Computed values

TaSiC$_{2}$ [P3m1], nitrogen substituting for carbon (next to 1 Si and 3 Ta), 1 in 16; optB88-vdW (remark: doubtful: it includes the strain energy of another functional's geometry); substitution energy -1.80 eV
Zr$_{2}$CSn MAX phase [P6$_{3}$/mmc], boron substituting for carbon, 1 in 8; DFT (PBE) (remark: doubtful); substitution energy 0.71 eV
Ge$_{3}$Si$_{3}$N$_{8}$ [R3], indium substituting for germanium, 1 in 6; PW91 (remark: doubtful: it includes the strain energy of another functional's geometry); substitution energy 2.40 eV
TaNbSi$_{2}$C$_{4}$ [P3m1], gallium substituting for silicon (site 1 of 2), 1 in 8; PET-OMat-S (machine-learned potential); substitution energy 0.73 eV
Mg$_{3}$CTe [Pm$\bar{3}$m], selenium substituting for tellurium, 1 in 8; vdW-DF-cx (remark: doubtful: it includes the strain energy of another functional's geometry); substitution energy -0.67 eV
CuPt-ordered InGaP$_{2}$, silicon substituting for phosphorus (next to 3 Ga and 1 In), under +1.5% of biaxial strain in the (0001) plane ({111} on the underlying cubic axes), 1 in 14; DFT (LDA) (remark: doubtful: it includes the strain energy of another functional's geometry); substitution energy 1.51 eV
InGaAl2O6 [R3, No. 146], Si-for-Ga substitution, 1 in 4; PET-OMat-S (machine-learned potential); substitution energy -0.80 eV
GaAl3PSb2As [Pm], Sn substituting for Sb (next to 4 Al), 1 in 8; SCAN (remark: doubtful: it includes the strain energy of another functional's geometry); substitution energy 1.22 eV
Hf$_{3}$ZrTi$_{2}$N$_{6}$ [P$\bar{1}$], niobium substituting for titanium, 1 in 4; DFT (PBEsol); substitution energy 1.23 eV
CdH$_{2}$O$_{2}$, nitrogen substituting for oxygen in a sheet, 1 in 14; DFT (r2SCAN); substitution energy 4.77 eV
CdZnO2 [R3m], F substituting for O (next to 3 Cd and 1 Zn), 1 in 14; SevenNet-0 (machine-learned potential); substitution energy -1.03 eV
PbSiGe$_{2}$ [R3m], phosphorus substituting for germanium (next to 1 Pb and 3 Si), 1 in 14; DFT (PBEsol) (remark: doubtful: it includes the strain energy of another functional's geometry); substitution energy 0.59 eV